{"compound": "NaIn2Sn3", "space_group": "P-3m1", "method": "r2SCAN+rVV10", "net magnetic moment [μB/atom]": 0.00}
{"compound": "Fe13Co2", "space_group": "C2/m", "method": "r2SCAN meta-GGA", "net magnetic moment [μB/atom]": 2.53}
{"compound": "Fe₅Pd₇", "space_group": "P4/mmm", "method": "r2SCAN meta-GGA", "net magnetic moment [μB/atom]": 1.53}
{"compound": "SrGa4O7", "space_group": "C2/c", "method": "r2SCAN meta-GGA", "net magnetic moment [μB/atom]": 0.00}
{"compound": "GeSiTe₃", "space_group": "P3̄1m", "method": "r2SCAN+rVV10", "net magnetic moment [μB/atom]": 0.00}
{"compound": "ordered HfGe₀.₁₂₅Si₀.₈₇₅", "space_group": "P1̄", "method": "r2SCAN meta-GGA", "net magnetic moment [μB/atom]": 0.00}
{"compound": "Hf₂Al₄C₅", "space_group": "R3̄m", "method": "r2SCAN meta-GGA", "net magnetic moment [μB/atom]": 0.00}
{"compound": "Mn₄Co₅Ga", "space_group": "R3̄m", "method": "r2SCAN meta-GGA", "remark": "the magnetic order is undecided", "net magnetic moment [μB/atom]": 0.00}
{"compound": "Mg2CdS3", "space_group": "Fdd2", "method": "r2SCAN meta-GGA", "net magnetic moment [μB/atom]": 0.00}
{"compound": "Ag2S", "space_group": "Cmcm", "method": "r2SCAN meta-GGA", "net magnetic moment [μB/atom]": 0.00}
{"compound": "Ba2In2Se5", "space_group": "Pbca", "method": "r2SCAN+rVV10", "net magnetic moment [μB/atom]": 0.00}
{"compound": "GaBi₂Te", "space_group": "P4/mmm", "method": "r2SCAN+rVV10", "net magnetic moment [μB/atom]": 0.00}
{"compound": "Bi₂Te₄O₁₁", "space_group": "C2/c", "method": "HSE06 hybrid DFT", "net magnetic moment [μB/atom]": 0.00}
{"compound": "aluminum monoselenide", "space_group": "R3m", "method": "r2SCAN+D4", "net magnetic moment [μB/atom]": 0.00}
{"compound": "La₂Au₃Al₄Ge", "space_group": "P4̄m2", "method": "r2SCAN meta-GGA", "net magnetic moment [μB/atom]": 0.00}
{"compound": "Rb₂CuTaTe₄", "space_group": "Fddd", "method": "r2SCAN+rVV10", "net magnetic moment [μB/atom]": 0.00}
{"compound": "Mn₇GeN₂", "space_group": "P4/mmm", "method": "r2SCAN meta-GGA", "net magnetic moment [μB/atom]": 0.26}
{"compound": "ZnBeTe₂", "space_group": "I4̄2d", "method": "r2SCAN meta-GGA", "net magnetic moment [μB/atom]": 0.00}
{"compound": "MgVO₃", "space_group": "Cmcm", "method": "r2SCAN meta-GGA", "net magnetic moment [μB/atom]": 0.00}
{"compound": "SrSn₃S₄", "space_group": "R3̄m", "method": "r2SCAN+rVV10", "net magnetic moment [μB/atom]": 0.00}
{"compound": "TiW₂O₈", "space_group": "C2/m", "method": "r2SCAN+rVV10", "net magnetic moment [μB/atom]": 0.00}
{"compound": "HfNiBi", "space_group": "Pmma", "method": "r2SCAN meta-GGA", "net magnetic moment [μB/atom]": 0.00}
{"compound": "ZnSnBiAs", "space_group": "R3m", "method": "r2SCAN+rVV10", "net magnetic moment [μB/atom]": 0.00}
{"compound": "La₂Hg₃", "space_group": "Cmcm", "method": "r2SCAN meta-GGA", "net magnetic moment [μB/atom]": 0.13}